Simulation summary

RPBE//rev-vdW-DF2 predicts that the reaction Rh(hfac)* + O* → Rh* + CF3C(O)2CHC(CF3)O* on Rh(100) (hfac: hexafluoroacetylacetonate) (remark: a bond is so stretched that an adsorbate may be little more than its pieces; the saddle is only one stage's, and another may be higher; the barrier may be too low, as DFT didn't follow the whole path; the barrier may be far too high, as the path may not begin at the reactant's lowest pose; DFT didn't follow the whole path) has an activation barrier from reactants adsorbed at infinite separation of 1.30 eV.
RPBE//rev-vdW-DF2 predicts that the reaction Ir(EtCp)(chd)* + O* → Ir(EtCp)* + cyclo[CH(O)CHCH2CH2CHCH]* on Ir(111) precovered with 5.0 O per nm² (1.61 nm² cell, chd: 1,3-cyclohexadiene) (remark: an adsorbed state may be short-lived; the barrier may be too high, as the path starts above the reactants' lowest state; a lower path, on which other bonds change too, may exist; the barrier may be too low, as DFT didn't follow the whole path; the path may rise further; only an estimate, as no saddle converged) has an activation barrier from reactants adsorbed at infinite separation of 3.12 eV.
r²SCAN+rVV10//rev-vdW-DF2 gives the reaction of adsorbed H2O with adsorbed Cl to give adsorbed HCl and adsorbed OH on Mo(321) pre-covered with 7.2 Cl atoms per nm² (supercell area of 1.11 nm²) (remark: the same calculation in rev-vdW-DF2 missed its lab check on clean surfaces' barriers) an activation barrier from reactants adsorbed at infinite separation of 0.91 eV and an activation energy of the reverse reaction from the separately adsorbed products of 0.06 eV.
RPBE//rev-vdW-DF2 gives NH3* + Br* → NH2* + HBr* on HfN(100) (Hf/N termination) (remark: freeing the products takes more than this barrier; only an estimate, as no saddle converged; a reactant or product has no intact minimum) an activation barrier from reactants adsorbed at infinite separation of 2.19 eV.
optB88-vdW//rev-vdW-DF2 predicts that the reaction ZrHCp2Cl* + H* → ZrCp2Cl* + H2* on Al-terminated D023-ZrAl3(110) (remark: the same calculation in rev-vdW-DF2 missed its lab check) has an activation barrier from reactants adsorbed at infinite separation of 1.17 eV.